HZO (HfZrO4) in No. 4, (001) surface, 10.5 Å film / GGA-PBEsol / ⟨dNN⟩: 2.020 Å / z_max − z_min of the slab's atomic positions: 9.564 Å / shortest interatomic distance: 1.941 Å
GaAl2P3 in No. 119, (100) surface, 5.8 Å film / GGA-PBEsol / ⟨dNN⟩: 2.340 Å / z_max − z_min of the slab's atomic positions: 4.281 Å / shortest interatomic distance: 2.321 Å
TiCrS4 in No. 10, two-dimensional crystal, 1 layer / rev-vdW-DF2 / ⟨dNN⟩: 2.358 Å / thickness excluding van der Waals radii: 2.897 Å / a-axis length: 3.339 Å / b: 5.620 Å
NbW in No. 11, (001) surface, 21.2 Å film / GGA-PBE / ⟨dNN⟩: 2.735 Å / z_max − z_min of the slab's atomic positions: 19.59 Å / shortest interatomic distance: 2.602 Å
indium monotelluride (InTe) in No. 225, (001) surface, 12.6 Å film / GGA-PBE / ⟨dNN⟩: 3.065 Å / z_max − z_min of the slab's atomic positions: 10.11 Å / shortest interatomic distance: 3.035 Å
LaSi2TaO8 in No. 119, (100) surface, 10.4 Å film / GGA-PBE / ⟨dNN⟩: 1.740 Å / z_max − z_min of the slab's atomic positions: 9.322 Å / shortest interatomic distance: 1.597 Å
InGaPSb in No. 156, (11-20) surface, 4.2 Å film / GGA-PBEsol / ⟨dNN⟩: 2.423 Å / z_max − z_min of the slab's atomic positions: 2.854 Å / shortest interatomic distance: 2.303 Å
NiAs-type titanium(II) sulfide, (10-10) surface, 8.5 Å film / GGA-PBE / ⟨dNN⟩: 2.398 Å / z_max − z_min of the slab's atomic positions: 7.535 Å / shortest interatomic distance: 2.336 Å
gamma-Nb4N3, (100) surface, 6.5 Å film / GGA-PBEsol / ⟨dNN⟩: 2.096 Å / z_max − z_min of the slab's atomic positions: 4.625 Å / shortest interatomic distance: 2.036 Å
ZrGeSi in No. 43, (010) surface, 9.1 Å film / GGA-PBE / ⟨dNN⟩: 2.613 Å / z_max − z_min of the slab's atomic positions: 6.897 Å / shortest interatomic distance: 2.532 Å
TaWO4 in No. 65, (010) surface, 7.1 Å film / GGA-PBE / ⟨dNN⟩: 1.972 Å / z_max − z_min of the slab's atomic positions: 6.995 Å / shortest interatomic distance: 1.886 Å
MnP-type nickel germanide, (010) surface, 5.2 Å film / GGA-PBE / ⟨dNN⟩: 2.330 Å / z_max − z_min of the slab's atomic positions: 3.347 Å / shortest interatomic distance: 2.326 Å
Sn2AsBr in No. 31, two-dimensional crystal, 1 layer / rev-vdW-DF2 / ⟨dNN⟩: 2.760 Å / thickness excluding van der Waals radii: 9.223 Å / a-axis length: 4.151 Å / b: 4.917 Å
Al3PAs2 in Imm2, (010) surface, 18.0 Å film / GGA-PBE / ⟨dNN⟩: 2.412 Å / z_max − z_min of the slab's atomic positions: 16.44 Å / shortest interatomic distance: 2.353 Å
dicesium trisulfide (Cs2S3) in No. 36, (100) surface, 15.7 Å film / GGA-PBE / ⟨dNN⟩: 2.632 Å / z_max − z_min of the slab's atomic positions: 14.82 Å / shortest interatomic distance: 2.078 Å
Bi2InSbS2Te4 in No. 6, two-dimensional crystal, 1 layer / PBE+D3(BJ) / ⟨dNN⟩: 2.874 Å / thickness excluding van der Waals radii: 6.887 Å / a-axis length: 4.164 Å / b: 7.257 Å
MgZn in C2/m, (001) surface, 18.4 Å film / GGA-PBE / ⟨dNN⟩: 2.782 Å / z_max − z_min of the slab's atomic positions: 16.87 Å / shortest interatomic distance: 2.673 Å
2H-WSSe, two-dimensional crystal, 1 layer / PBE+D3(BJ) / ⟨dNN⟩: 2.456 Å / thickness excluding van der Waals radii: 3.264 Å / a-axis length: 3.222 Å
ZrNbBSi in No. 160, (11-20) surface, 3.4 Å film / GGA-PBE / ⟨dNN⟩: 2.245 Å / z_max − z_min of the slab's atomic positions: 2.551 Å / shortest interatomic distance: 2.096 Å
TaNbC2 in No. 187, (11-20) surface, 9.1 Å film / GGA-PBEsol / ⟨dNN⟩: 2.151 Å / z_max − z_min of the slab's atomic positions: 7.460 Å / shortest interatomic distance: 2.023 Å
AuSn, (10-10) film, about 8 Å thick, with Pd for the outermost Sn / GGA-PBEsol (remark: doubtful) / ⟨dNN⟩: 2.718 Å / thickness excluding van der Waals radii: 3.778 Å
hexagonal close-packed rhenium, (11-20) surface, 8.3 Å film / GGA-PBE / ⟨dNN⟩: 2.560 Å / z_max − z_min of the slab's atomic positions: 6.604 Å / shortest interatomic distance: 2.538 Å
zinc(II) selenide (ZnSe), (110) surface, 6.1 Å film / GGA-PBE / ⟨dNN⟩: 2.430 Å / z_max − z_min of the slab's atomic positions: 4.345 Å / shortest interatomic distance: 2.411 Å
rubidium hexafluoronickelate(IV) (Rb2NiF6) in No. 225, (110) surface, 11.9 Å film / GGA-PBEsol / ⟨dNN⟩: 2.034 Å / z_max − z_min of the slab's atomic positions: 11.26 Å / shortest interatomic distance: 1.779 Å